Computed values

Calculations on a substitutional Hf impurity at the Zr site (site 1 of 2) in Zr4C2SbS (space group P-6m2) (1 out of 16) with DFT-LDA (remark: doubtful: it includes the strain energy of another functional's geometry) yield an energy of substitution of 0.08 eV.
Calculations on a substitutional Se impurity at the Cl site (site 2 of 2) in nickel dichloride (NiCl2) (space group P63mc) (1 out of 16) with r2SCAN+rVV10 yield an energy of substitution of 2.25 eV.